Within HSE, a gallium–vacancy defect pair (GaAs–VAs) in ZB GaAs (charge +2, spin 1/2, about Cs symmetry, nucleus: Ga with 4 Ga at 2.35 to 2.46 Å, part of the defect and with the most spin) (remark: probably depends on the cell's size) is found to have a net spin on the atom (in its Voronoi cell) of 0.227 electrons, a net s spin on the atom (in its PAW sphere) of -0.002 electrons, a net p spin on the atom (in its PAW sphere) of 0.205 electrons and a net d spin on the atom (in its PAW sphere) of 0.011 electrons.
The band of the O-H stretch of OH bonded to three La (the higher in wavenumber of 2 such; one mode per cell) at the reacting site before the step O-H* + O-HfCl3* → (O)2HfCl2* + HCl (earlier: HfCl4 binds at O-H and loses Cl as HCl) on hydroxyl-terminated hexagonal La2O3(0001) with a surface OH density of 10.0 nm⁻² (A_cell = 1.2 nm²) was studied in GGA-PBEsol (remark: not checked against measurements; one of several forms of this termination; rough, from few k-points), where its infrared intensity (per cell, summed over both in-plane directions) equals 0.0 km/mol.
Within rev-vdW-DF2, the reaction cyclo[CH(SiH)CHCHCHCH]* → (Cp)* + SiH* on Si/Ti-terminated Ti5Si3(0001) (remark: this method missed its lab check; the program warned about an electronic state) is found to have an activation barrier from the adsorbed reactant of 0.23 eV.
Within r2SCAN+rVV10, a bilayer of GaSe-type Ga2SSe (S-Ga-Ga-Se from the bottom) on H-MoTe2 sliding from AbA BaaB to AbA CbbC stacking (atomic planes listed from the bottom, A/B/C for anions, layers strained to share one in-plane unit cell) (remark: not checked against measurements) is found to have a lattice constant of 3.600 Å, a biaxial strain of the H-MoTe2 layer of 1.8 %, a biaxial strain of the GaSe-type Ga2SSe (S-Ga-Ga-Se from the bottom) layer of -1.76 %, a magnitude of the electrostatic potential step across a lone GaSe-type Ga2SSe layer on this lattice of 0.215 V, a change in the electrostatic potential step (vacuum above minus below) of 11.8 mV and a switchable 2D polarization (half the magnitude of the change in the vertical dipole per area) of 0.052 pC/m.
the reaction Al(N(CH3)2)2(dmap)* → Al(N(CH3)2)2* + dmap* on Al/Cu-terminated η2-CuAl(001) (axes b < c < a) (dmap: 1-dimethylamino-2-propoxide) was studied in harmonic transition-state theory on RPBE//rev-vdW-DF2 (remark: the barrier may be too low, as DFT didn't follow the whole path), where its log10 of the forward rate constant in s⁻¹ (200 °C) equals 9.3, its log10 of the forward rate constant in s⁻¹ (300 °C) equals 10.2, its log10 of the forward rate constant in s⁻¹ (400 °C) equals 10.9, its log10 of the backward rate constant in s⁻¹ (300 °C, per site at unit coverages) equals 7.0 and its log10 of the reaction probability per collision from the gas (300 °C) equals -4.7.
Within rev-vdW-DF2//r2SCAN+rVV10, the reaction O-SiH2I* + OH → O-SiHI* + H2O (hydrogen abstraction by a radical; following O-H* + SiH2I2 → O-SiH2I* + HI; the grafted Si is bonded to one O of the surface) on OH-terminated α-cristobalite SiO2(101) with 4.9 OH nm⁻² as single silanols (lateral cell size 1.63 nm²) (remark: not checked against measurements; a lower path may exist; depends by tenths of an eV on whether the radical is hydrogen-bonded; depends on whether the radical takes a hydrogen bond; the saddle may be that of another motion) is found to have an activation barrier (from the adsorbed state) of 0.21 eV, a transition-state energy (relative to the separated reactants) of -0.26 eV, a reverse barrier (from the adsorbed products) of 1.77 eV and an overall barrier (largest rise from any state to a later one, desorption included) of 0.51 eV.
The band of the O-H stretch of hydrogen-bonded OH bonded to two Zr (the higher in wavenumber of 2 such; 2 modes per cell) at the reacting site after the step O-H* + SiMe3(NMe2) → O-SiMe3* + HNMe2 on hydroxylated monoclinic ZrO2(001), with 7.5 bridging OH per nm² (1.1 nm² cell) was studied in GGA-PBEsol (remark: such values missed their lab check in r2SCAN+rVV10; the product may have lower forms), where its harmonic wavenumber (intensity-weighted mean) equals 3186 cm-1.
Within r²SCAN, an In atom (bonded to 5 O; to 6 O without the defect; 2.72 Å from the defect) at an O vacancy holding two H (charge +2; as one H on metal and a hydroxyl; the missing O was bonded to 1 In, 1 Ga and 1 Zn; nearest metals Ga at 2.1 Å, Zn at 2.2 Å, In at 2.7 Å, Ga at 2.8 Å and Zn at 3.1 Å) in amorphous In-Ga-Zn oxide (In:Ga:Zn = 1:4:1) (remark: such values missed their lab check, which had only other elements; a learned potential made the glass) is found to have a quadrupole coupling C_Q of ¹¹⁵In of 204 MHz and a field-gradient asymmetry η of 0.65.
A carbon–lithium defect pair (CN–LiAl) in 2H-AlN (defect charge -2, point group C3v) was studied in PBEsol at r2SCAN's lattice, where its mean distance from C to 3 Al neighbours (for the defect's C) equals 1.893 Å and its mean distance from Li to 3 N neighbours (for the defect's Li) equals 1.983 Å.
Within PBEsol on rescaled r2SCAN geometries, a fluorine interstitial (F_i) in TiB2 (space group P6/mmm) (in 1 bar HF + 1 bar H2, provided no compound precipitates) (remark: not checked against measurements) is found to have a log10 of the solubility in F atoms per host atom (100 °C) of -94.1, a log10 of the solubility in F atoms per host atom (400 °C) of -54.4 and a log10 of the solubility in F atoms per host atom (800 °C) of -35.9.
Within optB86b-vdW, a bilayer of PtSSe (Se-Pt-S from the bottom) on H-MoTe2 midway between AbA BaC and AbA CbA stacking (atomic planes listed from the bottom, A/B/C for anions, layers strained to share one in-plane unit cell) (remark: not checked against measurements) is found to have an electrostatic potential step (vacuum above minus below) of -853.2 mV.
Within PBEsol ΔSCF on r2SCAN+rVV10 geometries, a C atom (in a molecule with no bond to the surface; bonded to 3 H and N; one of 8 alike) of intact adsorbed Zr(NMe2)4 on β-Si3N4(0001) (6.0 NH2/nm², 6.0 NH/nm²) (surface coverage 0.67 nm⁻²) (remark: its lab check passed, but had no case like this) is found to have a core-level C 1s binding energy (from the vacuum level of the adsorbate-free surface, calibrated to one measured line) of 289.83 eV.